crystal, symmetry, system, method, remark, result
VPtS2Se2, -, "atomically thin sheet, fixed VSnS2Se2 cell", GGA-PBE, -, mean NN distance 2.455 Å; height difference Δz between the highest and lowest atoms 2.920 Å; Pt-site bond length averaged over the 6 nearest neighbours 2.500 Å
Ga4AlPAs4, #119, -, r2SCAN+D3(BJ), -, atomic volume 22 Å³ per atom
Ti5Nb, Pmmm, -, GGA-PBE, -, formation energy from the elements 0.1 eV per atom
MgCdSe2, R3m, -0.5% biaxial strain in the (10-10) plane, GGA-PBE, -, lowest zone-centre optic mode frequency (negative when imaginary) 43.76 cm⁻¹
Zr3Fe4Si4, #71, -, GGA-PBE, -, largest on-site spin moment 1.070 Bohr magnetons
MgZnGe2O6, #146, -, PW91, -, calculated band gap 3.0 eV
scandium niobate, #115, -, r²SCAN, doubtful, conduction-band effective mass 0.68 m_0
ScGaN2, #156, "biaxial ε∥ = +4.5%, (11-20) plane", HSEsol, -, calculated minimum vertical band gap 2.862 eV